Calculations on a neutral selenium-on-tellurium antisite (Se_Te) in rhombohedral Rb3NbSeTe3 (space group R3m, #160) (32-atom cell, from the pure elements) with PET-OMat-S (machine-learned potential) yield a ΔEf of -0.6 eV. With SevenNet-l3i5 (machine-learned potential), we obtain for a neutral calcium-on-aluminum antisite (Ca_Al) in hexagonal CaCu2Al (space group P6_3/mmc, #194) (32-atom cell, from the pure elements) a ΔEf of 1.9 eV. Calculations on a neutral vacancy on the oxygen sublattice (V_O) in tausonite (strontium titanium oxide) (40-atom cell, from the pure elements) with SCAN+rVV10 (remark: doubtful: it includes the strain energy of another functional's geometry) yield a ΔEf of 6.2 eV. With r2SCAN meta-GGA, we obtain for a neutral Ti vacancy (site 4 of 4) in HfTi4C2N3 (space group R3m) (40-atom cell, from the pure elements) a ΔEf of 6.2 eV.